First-principles data

Formula & Case & Functional & Remark & Result \\
\hline
low-density a-InGaZnO$_4$ model with ρ = 5.24 g·cm⁻³ & O atom (bonded to 2 In, 1 Ga and 1 Zn; 3.97 Å from the defect) at an O vacancy (charge 0; the missing O was bonded to 2 Ga and 2 Zn; nearest metals Ga at 1.5 Å, Ga at 1.6 Å, Zn at 2.5 Å, Zn at 3.3 Å and Zn at 3.6 Å) & LAK on r2SCAN geometries & such values missed their lab check; a learned potential made the glass & NQCC C_Q for ¹⁷O 2.73 MHz \\
single-silanol-terminated (101) surface of α-cristobalite SiO$_2$ with a hydroxyl density of 4.9 nm⁻² & etch step (*O)3Si(OCH3) + HF(g) + H2O(g) → (*O)3SiF + CH3OH(g) + H2O(g) (HF replacing OCH3, with H2O as the proton's relay), 1.63 nm² cell & HSE06-D3(BJ)//r2SCAN+rVV10 with a ωB97M-V cluster correction & r2SCAN+rVV10 missed its lab check on barriers & E$_a$ (from the adsorbed state) 1.30 eV; transition-state energy relative to the separated reactants -0.02 eV; energy barrier for the back reaction from the adsorbed product complex 1.15 eV; overall reaction barrier, taken as the greatest climb from any state to a later one on the energy profile including desorption 1.30 eV \\